Computed values

Q: What does r2SCAN give for Sn substituting for Mg in MgScCu2 (Fm-3m) (1 in 8)?
A: The substitution energy E_sub is -0.84 eV.

Task: estimate the PET-OMat-S (machine-learned potential) result for a lead dopant on a tin site (site 4 of 5) in Sn5Ge3O8 (Pmm2) (1 in 10) (remark: doubtful: it includes the strain energy of another functional's geometry).
Answer: substitution energy E_sub 0.33 eV

Q: What does optB86b-vdW give for Li substituting for Zn (next to 1 Ge and 4 Zn) in Sr2Zn5Ge3 (Cmm2) (1 in 15) (remark: doubtful: it includes the strain energy of another functional's geometry)?
A: The substitution energy E_sub is 0.28 eV.

Q: What does HSE06 give for a nitrogen dopant on an oxygen site (1-fold site) in rubidium indium molybdate (P-3m1) (1 in 24) (remark: doubtful: it includes the strain energy of another functional's geometry)?
A: The substitution energy E_sub is 5.36 eV.

Task: estimate the r2SCAN+D4 result for a strontium dopant on a barium site in Ba2MgUO6 (Fm-3m) (1 in 8).
Answer: substitution energy E_sub 0.30 eV

Q: What does r2SCAN give for a lead dopant on an arsenic site in TaNb5AsP5 (P1) (1 in 4)?
A: The substitution energy E_sub is 3.66 eV.

Q: What does r2SCAN+SOC give for an indium dopant on a zinc site (5-fold site) in BaPtZn3 (I4mm) (1 in 15)?
A: The substitution energy E_sub is -0.22 eV.

Q: What does SOGGA give for Na substituting for Sr in SrCa2ZnN (Pmmm) (1 in 6) (remark: doubtful: it includes the strain energy of another functional's geometry)?
A: The substitution energy E_sub is 0.99 eV.

Q: What does SG4 give for I substituting for Te in Ga4SnSb2Te (I-42m) (1 in 4) (remark: doubtful: it includes the strain energy of another functional's geometry)?
A: The substitution energy E_sub is 0.72 eV.

Q: What does PBEsol give for a boron dopant on a carbon site (site 2 of 2) in Zr5C3Sn2 (C2/m) (1 in 9) (remark: doubtful)?
A: The substitution energy E_sub is 0.91 eV.

Task: estimate the r2SCAN+D3(BJ)-ATM result for Zn substituting for Al (site 2 of 2) in HgAl2S4 (I-4) (1 in 16).
Answer: substitution energy E_sub 2.86 eV

Task: estimate the BEEF-vdW result for a bismuth dopant on a platinum site in TiPtTe4 (P-3m1) (1 in 4).
Answer: substitution energy E_sub 1.82 eV

Task: estimate the HSE06 result for Se substituting for S (site 3 of 3) in Cd3S2Te (Fdd2) (1 in 8) (remark: doubtful: it includes the strain energy of another functional's geometry).
Answer: substitution energy E_sub -0.05 eV

Q: What does PBEsol give for Si substituting for Cu in L10 AuCu (P4/mmm) (1 in 16)?
A: The substitution energy E_sub is 0.23 eV.

Task: estimate the vdW-DF3-opt2 result for an iridium dopant on an aluminum site in 3R-copper aluminum oxide (1 in 7) (remark: doubtful: it includes the strain energy of another functional's geometry).
Answer: substitution energy E_sub 6.84 eV

Q: What does TM give for a calcium dopant on a magnesium site (next to 4 Pt and 4 Rh) in Mg3RhPt2 (P-3m1) (1 in 24) (remark: doubtful: it includes the strain energy of another functional's geometry)?
A: The substitution energy E_sub is 1.01 eV.

Task: estimate the PET-MAD-S 1.6 (machine-learned potential) result for an iridium dopant on a rhodium site (14-fold site) in Rh3Ga4 (R-3m) (1 in 12).
Answer: substitution energy E_sub 0.62 eV

Q: What does r2SCAN give for Cu substituting for Ga in Mn2Ir2Co2GaSi (P-4m2) (1 in 4)?
A: The substitution energy E_sub is 1.68 eV.

Task: estimate the SevenNet-l3i5 (machine-learned potential) result for Zr substituting for Ta in Ta2MoMn (P4/mmm) (1 in 16).
Answer: substitution energy E_sub 0.54 eV

Task: estimate the PBEsol result for Cl substituting for O (site 3 of 4) in Bi2GeO5 (Cm) (1 in 20).
Answer: substitution energy E_sub 1.89 eV

Task: estimate the rev-vdW-DF2 result for an arsenic dopant on a sulfur site (next to 1 Ti and 2 Zr) in a sheet of Zr3TiS8 (1 in 24) (remark: doubtful: it includes the strain energy of another functional's geometry).
Answer: substitution energy E_sub 2.67 eV

Task: estimate the HSE06 result for Co substituting for Pt in PtPdCuSn (I-4m2) (1 in 8) (remark: doubtful).
Answer: substitution energy E_sub 1.95 eV

Task: estimate the PET-MAD-S 1.6 (machine-learned potential) result for Rh substituting for Si in A15 Mo3Si (Pm-3n) (1 in 8).
Answer: substitution energy E_sub 0.92 eV

Q: What does HSE06 give for Pb substituting for In (next to 4 As) in In3Ga3As5Sb (Pmm2) (1 in 6) (remark: doubtful)?
A: The substitution energy E_sub is 1.49 eV.

Q: What does r2SCAN+rVV10 give for Pd substituting for Ge in Fe13Ge3 (Pm-3m) (1 in 6) (remark: doubtful: it includes the strain energy of another functional's geometry)?
A: The substitution energy E_sub is 0.29 eV.

Task: estimate the PBEsol result for a gold dopant on a magnesium site in magnesium aluminate (Cmcm) (1 in 10).
Answer: substitution energy E_sub 8.02 eV

Task: estimate the r2SCAN+SOC result for Y substituting for Ca in CaAgGe2 (Pnma) (1 in 8) (remark: doubtful: it includes the strain energy of another functional's geometry).
Answer: substitution energy E_sub -0.37 eV

Q: What does PET-OMat-S (machine-learned potential) give for a sulfur dopant on a chlorine site (site 1 of 2) in Na2PbMnCl6 (R3) (1 in 24)?
A: The substitution energy E_sub is 2.24 eV.

Q: What does HSE06 give for a gallium dopant on a cadmium site in CdZn2S3 (Imm2) (1 in 5)?
A: The substitution energy E_sub is 1.55 eV.

Task: estimate the optB88-vdW result for Bi substituting for W (site 3 of 3) in TaW3S4Se4 (Pm) (1 in 6) (remark: doubtful: it includes the strain energy of another functional's geometry).
Answer: substitution energy E_sub 5.39 eV

Task: estimate the PBEsol result for Co substituting for Ni (next to 4 Ni and 8 Pt) in NiPt (C2/m) (1 in 16) (remark: doubtful: it relaxed to a cell whose proportions differ from the given one's by over 8%).
Answer: substitution energy E_sub -0.04 eV

Q: What does PBEsol give for a tin dopant on a rhodium site in a sheet of RhSbS3 (1 in 8)?
A: The substitution energy E_sub is 0.46 eV.